Simulation summary

Vacancy-mediated migration of Sb in titanium(IV) carbide (TiC) (Fm-3m, #225) (occupying the C lattice site, associated with a missing C atom) was studied in PBEsol on r²SCAN geometries (remark: not checked against measurements), where its solute-vacancy binding energy (positive if they attract) equals 0.17 eV.
Within PBEsol on r²SCAN geometries, vacancy-mediated migration of Zr in rhodium aluminide (RhAl) (Pm-3m, #221) (occupying the Rh lattice site, associated with a missing Rh atom) (remark: not checked against measurements; may not be converged with the cell's size) is found to have a solute-vacancy binding energy (positive if they attract) of 0.30 eV.
Within r²SCAN, vacancy-mediated migration of Sc in tantalum(III) nitride (TaN) (P-62m, #189) (occupying the Ta lattice site, associated with a missing Ta atom) (remark: not checked against measurements; may not be converged with the cell's size) is found to have a solute-vacancy binding energy (positive if they attract) of -0.39 eV.
Vacancy-mediated migration of Ga in titanium monosilicide (TiSi) (Pnma, #62) (on the Si site, paired with a V_Si, axes b < c < a) was studied in PBEsol on r²SCAN geometries (remark: not checked against measurements), where its solute-vacancy binding energy (positive if they attract) equals -0.03 eV.
Within optB86b-vdW on r²SCAN geometries, vacancy-mediated migration of Re in tantalum diboride (TaB<sub>2</sub>) (P6/mmm, #191) (occupying the Ta lattice site, associated with a missing Ta atom) (remark: not checked against measurements) is found to have a solute-vacancy binding energy (positive if they attract) of 0.08 eV.
Ge migration by the vacancy mechanism in HfC (Fm-3m) (on C's site, paired with a vacancy of C) was studied in RPBE on r²SCAN geometries (remark: not checked against measurements), where its solute-vacancy binding energy (positive if they attract) equals 0.12 eV.
Within RPBE on r²SCAN geometries, vacancy-mediated migration of Ir in nickel monosilicide (NiSi) (Pnma, #62) (Ni-substitutional, in a pair with V_Ni, axes chosen so that c > a > b) (remark: not checked against measurements) is found to have a solute-vacancy binding energy (positive if they attract) of 0.10 eV.
Vacancy-mediated migration of Bi in titanium disilicide (TiSi<sub>2</sub>) (Fddd, #70) (occupying the Si lattice site, associated with a missing Si atom, lattice constants in the order c > b > a) was studied in RPBE on r²SCAN geometries (remark: not checked against measurements), where its solute-vacancy binding energy (positive if they attract) equals 0.75 eV.